Compound  Case  Method  Remark  Result
gaseous Al2(C9H14N2)2(Me)2 (C9H14N2 has SMILES CC(C)(C)[N-]Cc1ccc[n-]1)  from the crystal with space group C2/c, 4 formula units per primitive cell  rev-vdW-DF2  -  μ 5.61 D; mean distance between bonded aluminum and nitrogen atoms 1.944 Å; mean distance between bonded aluminum and carbon atoms 1.968 Å
gaseous Zr(vinyl)(NMe2)3  name: tris(dimethylamido)(vinyl)zirconium  ωB97M-V without VV10//ωB97X-D3(BJ)  -  dipole moment μ 1.60 D
gaseous La(iPr-guan)3  of the crystal in space group C2/c, Z = 4 (primitive cell), hypothetical packing adopted from the Nd analogue  rev-vdW-DF2  -  μ 0.04 D; mean distance between bonded lanthanum and nitrogen atoms 2.532 Å
gaseous Ir(CH3CH(CH3)O)(CO)2  -  ωB97X-D3(BJ)  -  μ 1.84 D
gaseous La(OH)(OiPr)2  name: hydroxodiisopropoxolanthanum  ωB97M-V without VV10//ωB97X-D3(BJ)  -  dipole moment μ 2.44 D
gaseous Se2Cl2  from the solid, SG P21/c, 4 formula units in the primitive cell  rev-vdW-DF2  the crystal's bond lengths may be wrong, to judge by measurements  μ 1.84 D; lowest harmonic frequency ω_min 72 cm^-1; mean distance between bonded selenium and chlorine atoms 2.237 Å; mean Se-Se bond length 2.238 Å
gaseous Ni(vtms)(CO)3  name: tricarbonyl(vinyltrimethylsilane)nickel  ωB97M-V without VV10//ωB97X-D3(BJ)  -  dipole moment μ 1.69 D
gaseous TaH2(CH3C(O)O)Cp2  -  ωB97X-D3(BJ)  -  μ 2.87 D
gaseous MoHBr(CO)5  -  ωB97X-D3(BJ)  -  μ 2.98 D
gaseous Tl(diglyme)(hfac)  from the crystal with space group Pnma, 4 formula units per primitive cell  rev-vdW-DF2  -  μ 6.21 D; lowest harmonic frequency ω_min 10 cm^-1; mean distance between bonded thallium and oxygen atoms 2.653 Å
gaseous WH4Cl2  -  ωB97X-D3(BJ)  -  μ 0.42 D
gaseous Hf(CH3O)(CH3)3  -  ωB97X-D3(BJ)  -  μ 1.55 D
gaseous Ir(SiH3)2(hfac)(CO)  hfac: hexafluoroacetylacetonate  ωB97X-D3(BJ)  -  μ 0.74 D
gaseous IrH(CH3O)(hfac)(CO)2  hfac: hexafluoroacetylacetonate  ωB97X-D3(BJ)  -  μ 2.73 D
gaseous Cr(tBu-amd)2(C4H6N3) (C4H6N3 has SMILES Cc1n[n-]c(C)n1)  from the solid, SG C2/c, 2 formula units in the primitive cell  rev-vdW-DF2  -  μ 3.24 D; lowest harmonic frequency ω_min 15 cm^-1; mean distance between bonded chromium and nitrogen atoms 2.040 Å
gaseous Cr(C2H4)(CO)5  name: pentacarbonyl(ethylene)chromium  ωB97M-V without VV10//ωB97X-D3(BJ)  -  dipole moment μ 2.45 D
gaseous Co(tBu-amd)2  from the crystal with space group Aea2, 2 formula units per primitive cell  rev-vdW-DF2  -  μ 0.01 D; lowest harmonic frequency ω_min 11 cm^-1
gaseous Rh(N(CH3)2)F5  -  ωB97X-D3(BJ)  spin-contaminated  μ 8.99 D
gaseous Ru(CO)4  -  PBE0-D3(BJ)  -  μ 0.98 D
gaseous Hf2(C8H20N2Si)4 (C8H20N2Si has SMILES CC(C)[N-][Si](C)(C)[N-]C(C)C)  of the crystal in space group P21/c, Z = 4 (primitive cell), hypothetical packing adopted from the Zr analogue  rev-vdW-DF2  -  μ 0.62 D; mean distance between bonded hafnium and nitrogen atoms 2.183 Å; ⟨d(Hf–Hf)⟩ for bridged pairs 3.519 Å
gaseous In(C2H5)2F  -  ωB97X-D3(BJ)  -  μ 3.63 D
gaseous W(CH3)3Br2  -  ωB97X-D3(BJ)  -  μ 0.49 D
gaseous Ru((CH3)3CNH)F4  -  ωB97X-D3(BJ)  -  μ 5.93 D
gaseous Pt(CH3C(O)O)(CH3)3  -  ωB97X-D3(BJ)  -  μ 0.41 D